Simulation summary

sigma-AlTa₂, +2.4% biaxial strain parallel to (001) | PBEsol | V/N: 17.3 Å3/atom
HgZn4Te5 (space group R3m), +2% uniaxial strain along [0001] | r²SCAN | conduction-band effective mass: 0.08 mₑ